| Formula | Method | Separation work [J m-2] | d$_{min}$ (film–substrate) [Å] | Dipole potential step across the interface [eV] |
|---|---|---|---|---|
| tetragonal platinum(II) sulfide (001) on rhombohedral alumina (01-12), fit 3 | r2SCAN+rVV10 | 0.518 | 2.51 | -0.480 |